Calculations on ordered ZnS0.5Se0.5 [P63mc] (under biaxial strain of +3% in the (0001) plane) with DFT-PBE yield a calculated band gap of 1.28 eV.
Calculations on CuGaW2O8 [P2] with DFT-PBE yield a formation enthalpy of -1.80 eV per atom.
With DFT-PBE, we obtain for Li3PS2Se2 [P-421m] (ordered, space group Cmm2, 29% unlike pairs) a bulk modulus K of 23 GPa.
With DFT-PBE, we obtain for ordered Sn0.5Ge0.5O2 [P21/c] (+3% equibiaxial strain in (001), other strain components zero) (remark: doubtful) a strain-induced change in total energy of 21.03 meV/atom.
Calculations on PbSiI6 [C2] with revPBE+D3(BJ) yield a directionally averaged hole effective mass (harmonic mean) of 0.861 m₀.
Calculations on Ta3VO10 [Amm2] (on the lattice of Ta3NbO10) with DFT-PBE yield an average nearest-neighbor distance of 1.850 Å and an average nearest-neighbor distance at the 5-coordinate V site of 1.849 Å.
Calculations on ScZnAlO4 [R3m] (-3.6% equibiaxial strain in (0001), other strain components zero) with hybrid DFT (HSE06) yield a calculated band gap of 5.38 eV.
Calculations on Co3NiSi8 [Pmmm] (+4.5% uniaxial strain along [100]) with revPBE yield a density of electronic states g(E) within roughly 0.4 eV on either side of the Fermi level of 0.288 states/eV per atom.
With SCAN, we obtain for TaMoS4 [P-6m2] (remark: doubtful: it includes the strain energy of another functional's geometry) a formation enthalpy of -1.03 eV per atom.
With DFT-PBE, we obtain for LaCu2InO4 [C2/m] (under biaxial strain of -1% in the (001) plane) a calculated band gap of 1.13 eV.
With HSE06@PBE, we obtain for MgSnO2 [P21/m] a calculated min. direct gap of 3.204 eV.
With CHGNet 0.3.0 (machine-learned potential), we obtain for TaNb2VO10 [Pm] ([100] axis strained uniaxially by -1.5%) a strain-induced change in total energy of 1.247 meV/atom and a σ (uniaxial, tension positive) of -2.135 GPa.
Calculations on In4AlP3As2 [R3m] (-2.4% equibiaxial strain in (0001), other strain components zero) with MACE-MPA-0 (machine-learned potential) yield a strain-induced change in total energy of 15.68 meV/atom and a direction-averaged in-plane stress σ_ip (positive for tension) of -4.153 GPa.
Calculations on Ca2HfPtO6 [C2/m] with DFT-PBEsol yield a theoretical density of 7.744 g/cm3, an average nearest-neighbor distance of 2.094 Å, an a of 10.03 Å, a b-axis length of 3.132 Å, a length of lattice vector c of 7.508 Å and a β angle of the conventional unit cell of 90.07 deg.
Calculations on VTaO4 [P-4m2] with DFT-PBEsol yield a total magnetic moment per atom of 0.33 Bohr magnetons per atom.
With DFT (r2SCAN), we obtain for Heusler LiAg2In ([111] axis strained uniaxially by +2%) a density of electronic states g(E) within roughly 0.2 eV on either side of the Fermi level of 0.269 states/eV per atom, a mean magnitude of the group velocity on the Fermi surface of 12.80 10⁵ m/s, a strain-induced change in total energy of 2.240 meV/atom and a σ (uniaxial, tension positive) of 2.150 GPa.
With HSE03, we obtain for KTi2TaO6 [P4mm] (at a pressure of 5 GPa) (remark: not the ground state) a total magnetic moment per atom of 0.19 Bohr magnetons per atom.
Calculations on AlInMnNi [P4/mmm] (under biaxial strain of +2% in the (001) plane) with DFT (r2SCAN) yield a total magnetic moment per atom of 0.81 Bohr magnetons per atom.
Calculations on Sr3Sc3In2C2 [P-4m2] with DFT-PBEsol yield a density of electronic states g(E) within roughly 0.2 eV on either side of the Fermi level of 0.964 states/eV per atom.
With DFT-PBE, we obtain for Sc2V2GeSi [P4mm] a theoretical density of 4.776 g/cm3, an average nearest-neighbor distance of 2.633 Å, an a of 3.758 Å, a length of lattice vector c of 7.201 Å and a mean first-shell distance ⟨R⟩ for the Sc site of 3.001 Å.
In experiments on MgTiO3 (R-3), the band gap is 3.7 eV (298 K). With hybrid DFT (HSE06), we obtain for cubic perovskite MgTiO3 a calculated min. direct gap of 3.735 eV.
Calculations on Ga3AsSb2 [Imm2] with MACE-MPA-0 (machine-learned potential) yield a volume of 27.7 Å^3/atom.
With DFT-PBE, we obtain for ordered SnS0.5Se0.5 [R-3m] (at the lattice parameters of Pb2SSe) a Hill shear modulus of 25.49 GPa, an E_Hill of 61.92 GPa, an elastic stiffness coefficient c11 of 67.89 GPa, an elastic stiffness coefficient c12 of 17.82 GPa, an elastic stiffness coefficient c13 of 22.79 GPa and an elastic stiffness coefficient c33 of 62.54 GPa.
In experiments on unstrained TiO2 (anatase, I41/amd), the electron mass is 1 m_e (approximate). Calculations on TiO2-II ([010] axis strained uniaxially by -2%) with DFT (r2SCAN) (remark: doubtful) yield an average electron effective mass of 2.01 m₀.